DFT results

- tetragonal Na5LuMo4O16 [I41/a]: r2SCAN shifted to the HSE06 gap energy at which direct absorption first reaches 1 per micrometre 5.39 eV, calculated E_onset − Eg 0.10 eV, energy at which direct absorption first reaches 10 per micrometre 5.53 eV, α_dir(589 nm) 0.00 per μm, ideal solar cell efficiency for a 0.5 μm thick absorber with direct absorption only 0.0 %
- monoclinic CsAgYBr5 [C2/c]: r2SCAN+rVV10 shifted to the HSE06 gap energy at which direct absorption first reaches 1 per micrometre 4.41 eV, calculated E_onset − Eg 0.26 eV, energy at which direct absorption first reaches 10 per micrometre 4.80 eV, α_dir(589 nm) 0.00 per μm, ideal solar cell efficiency for a 0.5 μm thick absorber with direct absorption only 0.0 %
- trigonal TlBiVI6 [P312]: r2SCAN+U+rVV10 shifted to the HSE06 gap energy at which direct absorption first reaches 1 per micrometre 2.84 eV, calculated E_onset − Eg 0.08 eV, energy at which direct absorption first reaches 10 per micrometre 3.52 eV, α_dir(589 nm) 0.00 per μm, ideal solar cell efficiency for a 0.5 μm thick absorber with direct absorption only 6.5 %
- NaScB2O5 [P21/c]: r2SCAN shifted to the HSE06 gap energy at which direct absorption first reaches 1 per micrometre 7.07 eV, calculated E_onset − Eg 0.06 eV, energy at which direct absorption first reaches 10 per micrometre 7.16 eV, α_dir(589 nm) 0.00 per μm, ideal solar cell efficiency for a 0.5 μm thick absorber with direct absorption only 0.0 %
- orthorhombic SrNdAl3O7 [Cmm2]: r2SCAN shifted to the HSE06 gap (remark: 4f levels left out) energy at which direct absorption first reaches 1 per micrometre 6.26 eV, calculated E_onset − Eg 0.29 eV, energy at which direct absorption first reaches 10 per micrometre 7.04 eV, α_dir(589 nm) 0.00 per μm, ideal solar cell efficiency for a 0.5 μm thick absorber with direct absorption only 0.0 %
- rhombohedral KAsF6 [R-3m]: r2SCAN shifted to the HSE06 gap energy at which direct absorption first reaches 1 per micrometre 8.69 eV, calculated E_onset − Eg 0.73 eV, energy at which direct absorption first reaches 10 per micrometre 9.06 eV, α_dir(589 nm) 0.00 per μm, ideal solar cell efficiency for a 0.5 μm thick absorber with direct absorption only 0.0 %
- trigonal CsBiCdBr6 [P312]: r2SCAN shifted to the HSE06 gap+SOC energy at which direct absorption first reaches 1 per micrometre 3.29 eV, calculated E_onset − Eg 0.02 eV, energy at which direct absorption first reaches 10 per micrometre 3.35 eV, α_dir(589 nm) 0.00 per μm, ideal solar cell efficiency for a 0.5 μm thick absorber with direct absorption only 2.3 %
- orthorhombic NaAlI4 [Pnma]: r2SCAN+rVV10 shifted to the HSE06 gap energy at which direct absorption first reaches 1 per micrometre 4.59 eV, calculated E_onset − Eg 0.10 eV, energy at which direct absorption first reaches 10 per micrometre 5.04 eV, α_dir(589 nm) 0.00 per μm, ideal solar cell efficiency for a 0.5 μm thick absorber with direct absorption only 0.0 %
- triclinic CoSb2O3I2 [P-1]: r2SCAN+U+rVV10 shifted to the HSE06 gap energy at which direct absorption first reaches 1 per micrometre 3.27 eV, calculated E_onset − Eg 0.25 eV, energy at which direct absorption first reaches 10 per micrometre 3.41 eV, α_dir(589 nm) 0.00 per μm, ideal solar cell efficiency for a 0.5 μm thick absorber with direct absorption only 2.2 %
- triclinic C13H15NO4 [P-1]: r2SCAN+rVV10 shifted to the HSE06 gap energy at which direct absorption first reaches 1 per micrometre 3.90 eV, calculated E_onset − Eg 0.09 eV, energy at which direct absorption first reaches 10 per micrometre 3.95 eV, α_dir(589 nm) 0.00 per μm, ideal solar cell efficiency for a 0.5 μm thick absorber with direct absorption only 0.1 %
- monoclinic Mn3FeCr8O16 [Cm]: r2SCAN+U shifted to the HSE06 gap energy at which direct absorption first reaches 1 per micrometre 2.95 eV, calculated E_onset − Eg 0.08 eV, energy at which direct absorption first reaches 10 per micrometre 4.33 eV, α_dir(589 nm) 0.00 per μm, ideal solar cell efficiency for a 0.5 μm thick absorber with direct absorption only 4.8 %
- C12H14Cl2O5S [P-1]: r2SCAN+rVV10 shifted to the HSE06 gap energy at which direct absorption first reaches 1 per micrometre 3.13 eV, calculated E_onset − Eg 0.01 eV, energy at which direct absorption first reaches 10 per micrometre 3.18 eV, α_dir(589 nm) 0.00 per μm, ideal solar cell efficiency for a 0.5 μm thick absorber with direct absorption only 2.6 %
- orthorhombic GdCdTiSbO7 [Imma]: r2SCAN shifted to the HSE06 gap energy at which direct absorption first reaches 1 per micrometre 4.80 eV, calculated E_onset − Eg 0.32 eV, energy at which direct absorption first reaches 10 per micrometre 4.96 eV, α_dir(589 nm) 0.00 per μm, ideal solar cell efficiency for a 0.5 μm thick absorber with direct absorption only 0.0 %
- rhombohedral CsZn2SbBr8 [R-3]: r2SCAN+rVV10 shifted to the HSE06 gap energy at which direct absorption first reaches 1 per micrometre 3.69 eV, calculated E_onset − Eg 0.19 eV, energy at which direct absorption first reaches 10 per micrometre 3.81 eV, α_dir(589 nm) 0.00 per μm, ideal solar cell efficiency for a 0.5 μm thick absorber with direct absorption only 0.6 %
- CsPbPO4 [Pnma]: r2SCAN shifted to the HSE06 gap energy at which direct absorption first reaches 1 per micrometre 5.37 eV, calculated E_onset − Eg 0.07 eV, energy at which direct absorption first reaches 10 per micrometre 5.72 eV, α_dir(589 nm) 0.00 per μm, ideal solar cell efficiency for a 0.5 μm thick absorber with direct absorption only 0.0 %
- monoclinic RbVP2O7 [P21/c]: r2SCAN+U shifted to the HSE06 gap energy at which direct absorption first reaches 1 per micrometre 3.27 eV, calculated E_onset − Eg 0.07 eV, energy at which direct absorption first reaches 10 per micrometre 5.30 eV, α_dir(589 nm) 0.00 per μm, ideal solar cell efficiency for a 0.5 μm thick absorber with direct absorption only 2.1 %
- monoclinic ScGa2Br5 [C2/c]: r2SCAN+rVV10 shifted to the HSE06 gap energy at which direct absorption first reaches 1 per micrometre 3.00 eV, calculated E_onset − Eg 0.09 eV, energy at which direct absorption first reaches 10 per micrometre 3.39 eV, α_dir(589 nm) 0.00 per μm, ideal solar cell efficiency for a 0.5 μm thick absorber with direct absorption only 4.4 %
- Rb3KMg2H8 [P-3m1]: r2SCAN shifted to the HSE06 gap energy at which direct absorption first reaches 1 per micrometre 5.18 eV, calculated E_onset − Eg 0.24 eV, energy at which direct absorption first reaches 10 per micrometre 5.44 eV, α_dir(589 nm) 0.00 per μm, ideal solar cell efficiency for a 0.5 μm thick absorber with direct absorption only 0.0 %
- triclinic La(H2PO2)3 [P-1]: r2SCAN shifted to the HSE06 gap energy at which direct absorption first reaches 1 per micrometre 7.16 eV, calculated E_onset − Eg 0.17 eV, energy at which direct absorption first reaches 10 per micrometre 7.65 eV, α_dir(589 nm) 0.00 per μm, ideal solar cell efficiency for a 0.5 μm thick absorber with direct absorption only 0.0 %
- orthorhombic BiBr2F [Immm]: r2SCAN+rVV10 shifted to the HSE06 gap energy at which direct absorption first reaches 1 per micrometre 3.61 eV, calculated E_onset − Eg 0.14 eV, energy at which direct absorption first reaches 10 per micrometre 3.94 eV, α_dir(589 nm) 0.00 per μm, ideal solar cell efficiency for a 0.5 μm thick absorber with direct absorption only 0.8 %
- tetragonal Na3H2At [I4/mmm]: r2SCAN shifted to the HSE06 gap energy at which direct absorption first reaches 1 per micrometre 4.47 eV, calculated E_onset − Eg 0.29 eV, energy at which direct absorption first reaches 10 per micrometre 4.57 eV, α_dir(589 nm) 0.00 per μm, ideal solar cell efficiency for a 0.5 μm thick absorber with direct absorption only 0.0 %
- orthorhombic Li2AgCuS2 [Ibam]: r2SCAN shifted to the HSE06 gap energy at which direct absorption first reaches 1 per micrometre 3.70 eV, calculated E_onset − Eg 0.77 eV, energy at which direct absorption first reaches 10 per micrometre 4.13 eV, α_dir(589 nm) 0.00 per μm, ideal solar cell efficiency for a 0.5 μm thick absorber with direct absorption only 0.5 %
- tetragonal Cs2PoBr2Cl4 [I4/mmm]: r2SCAN+rVV10 shifted to the HSE06 gap energy at which direct absorption first reaches 1 per micrometre 3.90 eV, calculated E_onset − Eg 0.40 eV, energy at which direct absorption first reaches 10 per micrometre 3.96 eV, α_dir(589 nm) 0.00 per μm, ideal solar cell efficiency for a 0.5 μm thick absorber with direct absorption only 0.1 %
- orthorhombic CsRb2CaF5 [Immm]: r2SCAN shifted to the HSE06 gap energy at which direct absorption first reaches 1 per micrometre 7.89 eV, calculated E_onset − Eg 0.14 eV, energy at which direct absorption first reaches 10 per micrometre 9.18 eV, α_dir(589 nm) 0.00 per μm, ideal solar cell efficiency for a 0.5 μm thick absorber with direct absorption only 0.0 %
- monoclinic Cs2K3NaBr6 [C2/m]: r2SCAN+rVV10 shifted to the HSE06 gap energy at which direct absorption first reaches 1 per micrometre 5.45 eV, calculated E_onset − Eg 0.05 eV, energy at which direct absorption first reaches 10 per micrometre 6.25 eV, α_dir(589 nm) 0.00 per μm, ideal solar cell efficiency for a 0.5 μm thick absorber with direct absorption only 0.0 %
- orthorhombic LaMg2VN4 [Pmn21]: r2SCAN shifted to the HSE06 gap energy at which direct absorption first reaches 1 per micrometre 3.61 eV, calculated E_onset − Eg 0.11 eV, energy at which direct absorption first reaches 10 per micrometre 3.76 eV, α_dir(589 nm) 0.00 per μm, ideal solar cell efficiency for a 0.5 μm thick absorber with direct absorption only 0.9 %
- monoclinic CaSnO3 [P21/c]: r2SCAN shifted to the HSE06 gap energy at which direct absorption first reaches 1 per micrometre 4.36 eV, calculated E_onset − Eg 0.11 eV, energy at which direct absorption first reaches 10 per micrometre 5.30 eV, α_dir(589 nm) 0.00 per μm, ideal solar cell efficiency for a 0.5 μm thick absorber with direct absorption only 0.0 %
- C16H19NO3S [P1]: r2SCAN+rVV10 shifted to the HSE06 gap energy at which direct absorption first reaches 1 per micrometre 3.51 eV, calculated E_onset − Eg 0.06 eV, energy at which direct absorption first reaches 10 per micrometre 3.51 eV, α_dir(589 nm) 0.00 per μm, ideal solar cell efficiency for a 0.5 μm thick absorber with direct absorption only 1.2 %
- tetragonal ordered RbNaTe0.5Se0.5 [P4mm]: r2SCAN+rVV10 shifted to the HSE06 gap energy at which direct absorption first reaches 1 per micrometre 2.86 eV, calculated E_onset − Eg 0.08 eV, energy at which direct absorption first reaches 10 per micrometre 3.94 eV, α_dir(589 nm) 0.00 per μm, ideal solar cell efficiency for a 0.5 μm thick absorber with direct absorption only 5.9 %
- tetragonal Mg30FeSnO32 [P4/mmm]: r2SCAN+U shifted to the HSE06 gap energy at which direct absorption first reaches 1 per micrometre 3.01 eV, calculated E_onset − Eg 0.12 eV, energy at which direct absorption first reaches 10 per micrometre 3.46 eV, α_dir(589 nm) 0.00 per μm, ideal solar cell efficiency for a 0.5 μm thick absorber with direct absorption only 3.9 %
- orthorhombic C3H7MgNO7 [P212121]: r2SCAN+rVV10 shifted to the HSE06 gap energy at which direct absorption first reaches 1 per micrometre 6.88 eV, calculated E_onset − Eg 0.23 eV, energy at which direct absorption first reaches 10 per micrometre 7.28 eV, α_dir(589 nm) 0.00 per μm, ideal solar cell efficiency for a 0.5 μm thick absorber with direct absorption only 0.0 %
- PbUV2O9 [P21/c]: r2SCAN shifted to the HSE06 gap energy at which direct absorption first reaches 1 per micrometre 4.04 eV, calculated E_onset − Eg 0.09 eV, energy at which direct absorption first reaches 10 per micrometre 4.33 eV, α_dir(589 nm) 0.00 per μm, ideal solar cell efficiency for a 0.5 μm thick absorber with direct absorption only 0.0 %